First-principles data

TiCoPtGa in I-4m2, at 4 GPa / DFT-r2SCAN (remark: without LO-TO splitting) / top optical phonon: 298 cm⁻¹
Hg4SSeTe2 in I-42m, +1.2% uniaxial strain along [110] / DFT-PBEsol (remark: without LO-TO splitting) / top optical phonon: 231 cm⁻¹
HfZrS3Te in Cm / rVV10 (remark: without LO-TO splitting) / top optical phonon: 297 cm⁻¹
NaRhS2 (sodium rhodium sulfide) in P-3m1, -1% uniaxial strain along [11-20] / DFT-r2SCAN (remark: without LO-TO splitting) / top optical phonon: 328 cm⁻¹